Q: What does Stillinger-Weber (force field) give for Cd5S3Te2 [R3m]?
A: The elastic constant C44 is 26.98 GPa, the Poisson's ratio (Hill average) is 0.268, the longitudinal speed of sound in a polycrystal is 4.045 km/s, the transverse speed of sound in a polycrystal is 2.277 km/s and the elastic Debye temperature is 247.9 K.

Task: estimate the DFT-r2SCAN result for trigonal MgSnN2 (magnesium tin nitride) [P3m1].
Answer: elastic constant C44 53.83 GPa, Poisson's ratio (Hill average) 0.288, longitudinal speed of sound in a polycrystal 6.490 km/s, transverse speed of sound in a polycrystal 3.541 km/s and elastic Debye temperature 487.6 K

Q: What does DFT (LDA) give for tetragonal ZnIn2SnSb4 [I-42m]?
A: The elastic constant C44 is 31.69 GPa, the Poisson's ratio (Hill average) is 0.284, the longitudinal speed of sound in a polycrystal is 3.718 km/s, the transverse speed of sound in a polycrystal is 2.042 km/s and the elastic Debye temperature is 213.7 K.

Q: What does MACE-MPA-0 (machine-learned potential) give for hexagonal V2ZnN [P6_3/mmc]?
A: The elastic constant C44 is 102.9 GPa, the Poisson's ratio (Hill average) is 0.294, the longitudinal speed of sound in a polycrystal is 6.603 km/s, the transverse speed of sound in a polycrystal is 3.569 km/s and the elastic Debye temperature is 523.5 K.

Q: What does MACE-MPA-0 (machine-learned potential) give for tetragonal ordered Mg0.2Zn0.8Te [I-4]?
A: The elastic constant C44 is 25.46 GPa, the highest zone-centre vibration of the computed cell is 236.2 cm⁻¹, the Poisson's ratio (Hill average) is 0.318, the longitudinal speed of sound in a polycrystal is 3.680 km/s, the transverse speed of sound in a polycrystal is 1.901 km/s and the elastic Debye temperature is 202.2 K.

Task: estimate the PET-OMAD-S (machine-learned potential) result for rhombohedral Ag3NbSeTe3 [R3m].
Answer: elastic constant C44 14.24 GPa, Poisson's ratio (Hill average) 0.293, longitudinal speed of sound in a polycrystal 2.516 km/s, transverse speed of sound in a polycrystal 1.360 km/s and elastic Debye temperature 144.4 K

Q: What does MACE-MPA-0 (machine-learned potential) give for tetragonal ordered Sn0.8Ge0.1Si0.1 [I-4]?
A: The elastic constant C44 is 16.14 GPa, the highest zone-centre vibration of the computed cell is 270.6 cm⁻¹, the energy of mixing from Ge9Si and Sn9Si in the I-4 structure is 17.18 meV/atom, the Poisson's ratio (Hill average) is 0.350, the Vickers hardness (empirical estimate) is 1.976 GPa and the longitudinal speed of sound in a polycrystal is 3.252 km/s.

Q: What does PET-OMAD-S (machine-learned potential) give for rhombohedral Pt4Pd [R-3m]?
A: The elastic constant C44 is 31.85 GPa, the Poisson's ratio (Hill average) is 0.416, the longitudinal speed of sound in a polycrystal is 3.986 km/s, the transverse speed of sound in a polycrystal is 1.508 km/s and the elastic Debye temperature is 207.1 K.

Task: estimate the PET-OMat-S (machine-learned potential) result for trigonal ScAgSe2 [P3m1].
Answer: elastic constant C44 12.46 GPa, Poisson's ratio (Hill average) 0.365, longitudinal speed of sound in a polycrystal 3.909 km/s, transverse speed of sound in a polycrystal 1.802 km/s and elastic Debye temperature 208.8 K

Q: What does SevenNet-l3i5 (machine-learned potential) give for rhombohedral ScIn3AlN5 [R3m]?
A: The elastic constant C44 is 40.39 GPa, the Poisson's ratio (Hill average) is 0.334, the longitudinal speed of sound in a polycrystal is 6.095 km/s, the transverse speed of sound in a polycrystal is 3.042 km/s and the elastic Debye temperature is 414.7 K.

Task: estimate the SevenNet-0 (machine-learned potential) result for hexagonal Ti2CAs [P6_3/mmc].
Answer: elastic constant C44 101.4 GPa, Poisson's ratio (Hill average) 0.330, longitudinal speed of sound in a polycrystal 6.565 km/s, transverse speed of sound in a polycrystal 3.304 km/s and elastic Debye temperature 463.4 K

Q: What does DFT-PBEsol give for tetragonal Sr4As2N [I4/mmm]?
A: The elastic constant C44 is 23.31 GPa, the Poisson's ratio (Hill average) is 0.275, the longitudinal speed of sound in a polycrystal is 4.213 km/s, the transverse speed of sound in a polycrystal is 2.345 km/s and the elastic Debye temperature is 258.0 K.

Task: estimate the DFT-PBEsol result for rhombohedral BaIn2P2 [R-3m].
Answer: elastic constant C44 32.76 GPa, Poisson's ratio (Hill average) 0.246, longitudinal speed of sound in a polycrystal 4.306 km/s, transverse speed of sound in a polycrystal 2.500 km/s and elastic Debye temperature 274.3 K

Q: What does SevenNet-l3i5 (machine-learned potential) give for tetragonal Cd2ZnS2Te [I-4m2]?
A: The elastic constant C44 is 19.21 GPa, the Poisson's ratio (Hill average) is 0.362, the longitudinal speed of sound in a polycrystal is 3.791 km/s, the transverse speed of sound in a polycrystal is 1.765 km/s and the elastic Debye temperature is 197.2 K.

Q: What does PET-MAD-S 1.6 (machine-learned potential) give for LaIrPoO6 [P312]?
A: The elastic constant C44 is 45.72 GPa, the Poisson's ratio (Hill average) is 0.348, the longitudinal speed of sound in a polycrystal is 4.617 km/s, the transverse speed of sound in a polycrystal is 2.229 km/s and the elastic Debye temperature is 303.7 K.

Task: estimate the PET-MAD-S 1.6 (machine-learned potential) result for rhombohedral FrRb2Ag3P2 [R-3m].
Answer: elastic constant C44 11.55 GPa, Poisson's ratio (Hill average) 0.323, longitudinal speed of sound in a polycrystal 2.611 km/s, transverse speed of sound in a polycrystal 1.336 km/s and elastic Debye temperature 142.9 K

Task: estimate the PET-MAD-S 1.6 (machine-learned potential) result for ScIn4N5 [I4/m].
Answer: elastic constant C44 131.4 GPa, Poisson's ratio (Hill average) 0.251, longitudinal speed of sound in a polycrystal 6.437 km/s, transverse speed of sound in a polycrystal 3.713 km/s and elastic Debye temperature 531.4 K

Task: estimate the DFT-PBEsol result for rhombohedral Ga7As4Sb3 [R3m].
Answer: elastic constant C44 32.01 GPa, Poisson's ratio (Hill average) 0.256, Vickers hardness (empirical estimate) 5.234 GPa, longitudinal speed of sound in a polycrystal 4.411 km/s, transverse speed of sound in a polycrystal 2.526 km/s and elastic Debye temperature 285.1 K

Task: estimate the PET-OMat-S (machine-learned potential) result for La2Ag2SiAl [P3m1].
Answer: elastic constant C44 25.02 GPa, Poisson's ratio (Hill average) 0.339, longitudinal speed of sound in a polycrystal 3.873 km/s, transverse speed of sound in a polycrystal 1.913 km/s and elastic Debye temperature 219.4 K

Q: What does DFT (LDA) give for rhombohedral HgPbO3 [R3c]?
A: The elastic constant C44 is 40.03 GPa, the highest zone-centre vibration of the computed cell is 559.9 cm⁻¹, the Poisson's ratio (Hill average) is 0.357, the longitudinal speed of sound in a polycrystal is 4.180 km/s, the transverse speed of sound in a polycrystal is 1.972 km/s and the elastic Debye temperature is 275.4 K.

Task: estimate the PET-OMat-S (machine-learned potential) result for tetragonal Ba2Sr2Pd [P4/mmm].
Answer: elastic constant C44 7.23 GPa, Poisson's ratio (Hill average) 0.281, longitudinal speed of sound in a polycrystal 2.774 km/s, transverse speed of sound in a polycrystal 1.530 km/s and elastic Debye temperature 138.5 K

Task: estimate the optB86b-vdW result for cubic LiRh2Mg [Fm-3m].
Answer: elastic constant C44 60.66 GPa and Poisson's ratio (Hill average) 0.372

Task: estimate the SevenNet-0 (machine-learned potential) result for trigonal Cs3FBr2 [P-3m1].
Answer: elastic constant C44 7.94 GPa, Poisson's ratio (Hill average) 0.366, longitudinal speed of sound in a polycrystal 2.470 km/s, transverse speed of sound in a polycrystal 1.134 km/s and elastic Debye temperature 109.5 K

Task: estimate the PET-OMat-S (machine-learned potential) result for tetragonal NbVIr2 [P4/mmm].
Answer: elastic constant C44 136.8 GPa, Poisson's ratio (Hill average) 0.294, longitudinal speed of sound in a polycrystal 5.349 km/s, transverse speed of sound in a polycrystal 2.890 km/s and elastic Debye temperature 389.2 K